Calculated properties

| crystal | symmetry | case | method | remark | result |
|---|---|---|---|---|---|
| hafnium(III) nitride (HfN) | Fm-3m | freestanding 0.23 nm thick membrane with (100) surface orientation, made, 1 atom thick, at 300 K, current in the [011] direction | r²SCAN | not checked against measurements; magnetic here, unlike the bulk, perhaps spuriously; functionals differ widely on its moments; another spin state competes | ballistic conductance per width (Fermi level shifted by -0.2 eV) 1.89 G₀/nm; ballistic conductance per width (Fermi level shifted by -0.1 eV) 1.83 G₀/nm; ballistic conductance per width (Fermi level shifted by +0.1 eV) 1.98 G₀/nm; ballistic conductance per width (Fermi level shifted by +0.2 eV) 2.34 G₀/nm |
| HfZrO4 | Pc | F on O's site next to Y on Hf's site, polar orthorhombic phase, Hf and Zr in alternate (001) planes, charge +1, spin 1/2, on the O site with 2 Hf and 1 Zr at a mean 2.11 Å, about C1 symmetry, nucleus: Zr with 7 O at 2.05 to 2.24 Å, 2.17 Å from the atom with the most spin | HSE06 | a lower, rearranged state exists | quadrupole coupling eQVzz/h of ⁹¹Zr 30.9 MHz; field-gradient asymmetry η 0.14; net spin on the atom (in its Voronoi cell) -0.021 electrons; net s spin on the atom (in its PAW sphere) -0.003 electrons; net p spin on the atom (in its PAW sphere) -0.001 electrons; net d spin on the atom (in its PAW sphere) -0.016 electrons |
| inward diffusion of C at the ferromagnetic Co(0001) surface | - | 2.1 C atoms/nm², from its most stable site up to 2.15 Å deep to that 2.15 to 4.3 Å deep | BEEF-vdW + harmonic transition-state theory on rescaled rev-vdW-DF2 geometries and vibrations | the same calculation in rev-vdW-DF2 missed its lab check; a lower route may have been missed | log10 of the rate constant in s⁻¹ (200 °C) -5.4; log10 of the rate constant in s⁻¹ (300 °C) -2.2; log10 of the rate constant in s⁻¹ (400 °C) 0.1 |
| B migration along the Ti-terminated Rh(111)/TiN(111) coincidence interface | - | 16:13 supercell match, relative rotation 13.9°, with the strain (-0.4% and -0.4%) applied to TiN | RPBE | the same calculation in r2SCAN missed its lab check; an idealized interface | migration barrier of the interstitial B (along [-101]) 1.78 eV; migration barrier of the interstitial B (along [1-21]) 1.78 eV |
| 4H-carborundum | - | pair made of arsenic substituting for silicon and gallium substituting for silicon, 4H polytype, charge 0, on the Si site with 4 C at 1.88 to 1.89 Å and the Si site with 4 C at 1.89 to 1.90 Å, atom: Ga with 4 C at 1.99 to 2.01 Å, part of the defect | r²SCAN | - | Bader charge of Ga (ground state) 1.26 e |
| W-on-Hf substitution near the interface between an amorphous HfO2 overlayer and a WS2 monolayer | - | layer: amorphous HfO2, distance from interface 1: 2.2 Å, bonded atoms: 7 O | HSE06+D3(BJ) | one site in one model; one charge is only metastable; the defect moves or rebonds away from this site; not converged with the cell's size; its depth differs with its charge; this method missed its lab check; includes rebonding | mass-weighted displacement ΔQ between the charge states (+1/0) 25.4 amu^½ Å |
| interfacial Ni at coincident Ru(0001)/TaN(0001) (WC type, Ta-terminated) | - | one impurity atom per 1.01 nm², near-coincidence match of 16:13 surface cells, in-plane rotation 13.9°, misfit accommodated by straining TaN 2.2% and 2.2% | RPBE | the same calculation in r2SCAN missed its lab check; an idealized interface, with no sites tried inside the TaN; the conductor would break within itself first | Rice-Wang change in the work of separation per solute atom (negative if embrittling) (solute on the Ru fracture surface) 0.22 eV |
| gas-phase abstraction Co(acac)2 + O → Co(CH3C(O)CHC(CH2)O)(acac) + OH | - | acac: acetylacetonate | PW6B95-D3(BJ)//ωB97X-D3(BJ) | the same calculation in ωB97M-V missed its lab check on activation energies | activation enthalpy at 298 K (from separated reactants, quartet path) -13.7 kJ/mol |
| bare rutile TiO2(110) | - | Si atom (in Cl3Si; bonded to 3 Cl, and to O of the surface) of the adsorbed product of the step Si2Cl6 → SiCl3* + SiCl3* (SiCl3 = trichlorosilyl), coverage 0.87 per nm² | r2SCAN+rVV10 | the product may have lower forms | shortest bond length Si-Cl 2.01 Å; longest bond length Si-Cl 2.11 Å; bond length Si-O (to the surface) 1.62 Å; height above the adsorbate-free surface's top heavy atom 1.6 Å |
| individual Ir atom on the (100) surface of Pd | - | - | transition-state theory on RPBE with PBEsol's prefactor | the same calculation in r2SCAN+rVV10 missed its lab check on barriers; the slab's magnetism may be an artefact; the prefactor is assumed, and may be tenfold off | rate per path of exchange with a surface atom (25 °C) 3.4e+06 s⁻¹; rate per path of exchange with a surface atom (100 °C) 5.2e+07 s⁻¹; rate per path of exchange with a surface atom (250 °C) 1.2e+09 s⁻¹; rate per path of exchange with a surface atom (400 °C) 6.4e+09 s⁻¹ |
| gaseous PtOCl2 | - | name: dichlorooxoplatinum | binary-encounter-Bethe (BEB) theory on G0W0 levels//ωB97X-D3(BJ) | not checked against measurements; a ground state's spin is unsure | total electron-impact ionization cross section at 100 eV 13.4 Å²; total electron-impact ionization cross section at 200 eV 10.8 Å²; total electron-impact ionization cross section at 500 eV 6.47 Å²; total electron-impact ionization cross section at 1000 eV 3.95 Å² |
| a shorted capacitor of wurtzite AlN (0001) between Pt(111) electrodes | - | 8 cation planes thick, fcc Pt strained to fit the film, abrupt single-domain model, with 1/3 N removed for each outermost cation at its top interface, polarized away from the top interface, planes counted from the interface that the polarization points away from | r2SCAN+rVV10 | not checked against measurements; an electrode reconstructed | density of states at the Fermi level in cation plane 7 0.0029 per eV per cation; density of states at the Fermi level in cation plane 8 0.0051 per eV per cation |
| non-crystalline In-Zn oxide of metal composition In:Zn = 5:1 | - | O atom (neighbours In at 2.19 Å (which has 5 O), In at 2.22 Å (5 O), In at 2.23 Å (5 O), In at 2.44 Å (6 O)), sample 4, generated by quenching, no defect introduced, smeared by 1 eV, energy axis anchored to the peak position measured for ZnO | LAK with a full core hole on r2SCAN geometries | not checked against measurements; a learned potential made the glass | peak cross-section of the O K-edge absorption (the only peak) 1.30 Mb |
| amorphous In-Ga-Zn oxide (In:Ga:Zn = 1:3:2) | - | Ga atom (bonded to 4 O; 2.99 Å from the defect) at interstitial H (charge -1; as a hydroxyl; nearest metals Zn at 2.6 Å, Zn at 2.7 Å, Ga at 2.7 Å, In at 2.8 Å and Ga at 2.9 Å) | HSE06 on r2SCAN geometries | such values missed their lab check; a learned potential made the glass; metals trap two of the electrons, and in HSE06 such forms are almost never as stable as charge +1 | quadrupole coupling C_Q of ⁷¹Ga 14.3 MHz |
| m-hafnium(IV) oxide | - | interstitial tantalum atom, charge +3, atom: Hf with 7 O at 2.03 to 2.33 Å and 1 Ta at 2.52 Å, 2.5 Å from the defect | r²SCAN | the ground state's spin is unsure | Bader charge of Hf (ground state) 2.33 e; change in the Bader charge of Hf (from the perfect crystal) -0.32 e |
| hydroxylated α-Al2O3(0001) surface with 15.3 bridging OH groups per nm² | - | band of the O-H stretch of weakly hydrogen-bonded OH bonded to two Al (the higher in wavenumber of 2 such; one mode per cell) at the reacting site after the step O-SiMe3* + Al2Me6 → O-Al2Me5* + SiMe4 (earlier: SiMe3(NMe2) binds at O-H and loses NMe2 as HNMe2), supercell cross-section 1.4 nm² | PBEsol | not checked against measurements; the product may have lower forms; rough, from few k-points | infrared intensity (per cell, summed over both in-plane directions) 8.2 km/mol |
| non-crystalline In-Ga oxide of metal composition In:Ga = 2:1 | - | In atom (bonded to 6 O; 3.14 Å from the defect) at interstitial H (charge +1; as a hydroxyl; nearest metals Ga at 2.5 Å, In at 2.7 Å, In at 2.8 Å, Ga at 3.1 Å and In at 3.1 Å) | LAK on r2SCAN geometries | such values missed their lab check, which had only other elements; a learned potential made the glass; includes a lasting rearrangement of the glass | quadrupole coupling C_Q of ¹¹⁵In 312 MHz |
| a regular Si-O bond near the interface of nitrided SiO2 on Si0.75Ge0.25(110) strained to Si | - | 0.0 Å into the amorphous SiO2 from interface 1, total charge 0, reaction: among the atoms of Si-O + H2, a step that breaks H-H and forms Si-H and O-H | HISS | one path at one site in one model; a more direct path may be much lower; not checked against measurements | energy of the transition state relative to the neutral site alone and H2 in the gas 2.39 eV |
| shorted PbZr0.5Ti0.5O3-based FeCAP (P4mm phase, (001) orientation) with Pt(001) electrodes | - | 16 cation planes thick, ending in (Zr,Ti)O2 below and PbO above, ordered alloy, fcc Pt strained to fit the film, abrupt single-domain model, polarized away from the top interface | PBEsol on r2SCAN+rVV10 geometries | not checked against measurements | out-of-plane electric field in the film (negative if it opposes the polarization) -3.2 MV/cm |
| α-quartz germanium(IV) oxide | - | pair made of aluminum substituting for germanium and yttrium substituting for germanium, charge-state-specific ground-state geometry | HSE06 | not checked against measurements | change in formation energy at a hydrostatic volume change of -1.5% (charge 0) 54 meV; change in formation energy at a hydrostatic volume change of +1.5% (charge 0) -51 meV; change in formation energy at -2% biaxial strain in the (001) plane (charge 0) 241 meV; change in formation energy at +2% biaxial strain in the (001) plane (charge 0) -238 meV; change in formation energy at -1% strain under uniaxial stress along [100] in the most favourable orientation (charge 0) -18 meV; change in formation energy at +1% strain under uniaxial stress along [100] in the most favourable orientation (charge 0) -109 meV |
| reaction Ru(cymene)(tmm)* + O* → Ru(cyclo[C(CH(CH3)2)CHCHC(CH2)CHCH])(tmm)* + OH* on Ru(0001) precovered with 5.0 O per nm² | - | 1.59 nm² cell, cymene: p-cymene, tmm: trimethylenemethane | optB88-vdW//rev-vdW-DF2 | the same calculation in rev-vdW-DF2 missed its lab check on clean surfaces' barriers; the clean surface's cell may differ in width | energy of the transition state less that on the clean surface, both relative to the gas 0.54 eV |
| lone Nb adatom at a square-microfaceted A step on Pt(111) | - | - | PBEsol | the same calculation in r2SCAN+rVV10 missed its lab check on metal adatoms; the adatom is metastable, as it's lower once it enters or rearranges the surface | adsorption energy at the step's foot, from the free atom (negative if bound) -9.144 eV |
| interstitial hydrogen near the Al2O3/Ge(001) heterointerface | - | 1.8 Å into the amorphous Al2O3 from interface 1, the upper (001) face of Ge against Al2O3, bonded to 1 O at charge +1, bonded to 1 O at charge -1 | HSE06 | one site in one model; the H stays a proton, with its electrons on the stack's own atoms; this method missed its lab check | transition level above valence band of Ge (+1/-1) 0.59 eV; transition level below conduction band of Ge (+1/-1) 0.07 eV; transition level above valence band of amorphous Al2O3 (+1/-1) 2.87 eV; transition level below conduction band of amorphous Al2O3 (+1/-1) 2.57 eV |
| tantalum heminitride (Ta2N) | P-31m | beryllium substituting for nitrogen, most stable of the symmetry-inequivalent sites, chemical-potential limits from the pure elements or the onset of spontaneous vacancies, other compounds neglected | RPBE on r2SCAN geometries | not checked against measurements | solution energy (Ta-rich, Be from bulk Be) 0.80 eV; solution energy (N-rich, Be from bulk Be) 3.16 eV |
| AlN:Ca,Ti (16.7 and 16.7 cat%, respectively), layered hexagonal structure with the layers fixed flat | - | film constrained in plane to the (0001) net of the wurtzite phase, equibiaxial strain +2%, alloy modeled by one Al32Ca8Ti8N48 SQS | r²SCAN | not checked against measurements | energy relative to the wurtzite film 223.5 meV per formula unit |
| interstitial H in amorphous In-Mg-Zn oxide (In:Mg:Zn = 3:1:2) | - | mean over sites | r2SCAN + transition-state theory | a learned potential made the glass; not checked against measurements | log10 of the lowest-barrier hop's rate per second (charge +1, the proton moves to another O, at 100 °C) 6.5; log10 of the lowest-barrier hop's rate per second (charge +1, the proton moves to another O, at 250 °C) 8.2; log10 of the lowest-barrier hop's rate per second (charge +1, the proton moves to another O, at 400 °C) 9.2 |
| amorphous oxide with a metal composition of In:Ga:Zn = 1:4:1 | - | Ga atom (bonded to 4 O; 3.89 Å from the defect) at an O vacancy (charge 0; the missing O was bonded to 3 Ga; nearest metals Ga at 1.2 Å, Ga at 1.7 Å, Ga at 3.0 Å, Zn at 3.1 Å and Ga at 3.5 Å) | r²SCAN | not checked against measurements; a learned potential made the glass; with the core hole its sign may differ | initial-state Ga 1s binding-energy shift (relative to its element's mean in the defect-free film) -0.11 eV; initial-state Ga 1s binding-energy shift (relative to the same atom without the defect) -0.08 eV |
| dissociation of adsorbed SiHCl3 into SiCl3* and H* on the Ru/Si-terminated (110) surface of CsCl-type RuSi at an O precoverage of 12.3 nm⁻² | - | cell cross-section 0.97 nm^2 | optB88-vdW//rev-vdW-DF2 | the same calculation in rev-vdW-DF2 missed its lab check on clean surfaces' barriers; the layer has a lower arrangement that the search missed; the barrier may be too high, as the path starts above the reactants' lowest state; the surface itself rearranges; counts from the reactant's rearranged layer; the top may be too high, as its layer is in a higher form than the reactant's; the search may have missed a lower arrangement of the layer; may include a further rebuilding of the surface | energy of the transition state relative to the gas-phase reactant 1.35 eV |
| gaseous SiMe2 | - | name: dimethylsilicon | G0W0@ωB97X-D3(BJ)//ωB97X-D3(BJ) | not checked against measurements | binding energy of occupied level 6 (counted from the highest, with levels of like energy grouped) 22.1 eV; binding energy of occupied level 7 (counted from the highest, with levels of like energy grouped) 22.9 eV |
| non-crystalline Zr2Al2O7 | - | one triplet O2 molecule | transition-state theory on PBE0-D3(BJ) on r2SCAN+rVV10 geometries | not checked against measurements; a learned potential made the glass; the search can miss sites where the gas takes an electron or reacts; for the intact gas, which may also react with the glass; may be too low, as a cell with no path isn't counted; uncertain by an order of magnitude or more; a real film may be far more permeable; in some cells the gas is partly an ion, which semilocal DFT favours, or some of the gas's spin passes to the glass, or a lower path may be missing | log10 of the permeability in mol/(m s Pa) (dilute gas, 25 °C, median over 3 cells) -94.2; log10 of the permeability in mol/(m s Pa) (dilute gas, 200 °C, median over 3 cells) -65.2; log10 of the permeability in mol/(m s Pa) (dilute gas, 400 °C, median over 3 cells) -50.4 |
| single layer PbGeTe2 of SnS type (upper: Ge and Te, lower: Pb and Te) | - | relaxed from a polar initial structure | LDA | not checked against measurements | lattice constant along the armchair axis 4.481 Å; lattice constant along the zigzag axis 4.336 Å; thickness between its outer atomic planes 3.06 Å; polar displacement of the metals along the armchair axis 0.229 Å; in-plane 2D polarization 222 pC/m; electrostatic potential step (vacuum above minus below) -0.566 V |
| (101)-oriented alpha-cristobalite SiO2 with a silanol number of 4.9 OH/nm2 (all single silanols) | - | reaction O-BEt2* + NH3 → O-BEt(NH2)* + C2H6 (co-reactant's ligand exchange; following O-H* + BEt3 → O-BEt2* + C2H6; the grafted B is bonded to one O of the surface), slab area 1.63 nm² per cell | RPBE//r2SCAN+rVV10 | r2SCAN+rVV10 missed its lab check on barriers | activation barrier (from the adsorbed state) 1.54 eV; transition-state energy (relative to the separated reactants) 1.18 eV; reverse barrier (from the adsorbed products) 2.23 eV |